First-principles data

formula; symmetry; case; functional; remark; result; observed
Ge₂SbScSe₅; P3m1; -; r2SCAN+rVV10; doubtful: it includes the strain energy of another functional's geometry; E_form -0.68 eV per atom; -
GeBi₄Te₇; P3̄m1; neutral vacancy on the Te sublattice (V_Te) (site 4 of 4), relative to the pure elements, supercell of 36 atoms; rVV10; doubtful; defect formation energy 1.67 eV; -
Li2GeTeO6; R3; neutral Te vacancy, 40-atom cell; DFT (r2SCAN); -; computed energy gap between occupied and unoccupied states 1.057 eV; -
selenium; C2; -; revPBE+D3(BJ); -; K0 35 GPa; Se (hexagonal, P3121): bulk modulus 9.1 GPa (298 K)
ordered ZnS₀.₅Te₀.₅(112̄0) slab; R3m; d_slab = 4.0 Å; DFT-PBEsol; -; γ_surf 0.24 J/m^2; -
CsMn2P2; I4/mmm; (101) surface, 11.1 Å film; DFT-PBE; -; net magnetic moment μ 0.91 μB/atom; -
ZnTlGaO4; R3m; neutral O vacancy (next to 1 Ga), 28-atom cell; DFT-PBE; -; largest host-atom relaxation distance 0.469 Å; -
ordered LiSe₀.₅S₀.₅; P6₃mc; -; DFT (LDA); doubtful: the gap is so narrow that the bands may be inverted; conduction-band effective mass 0.33 m_e; -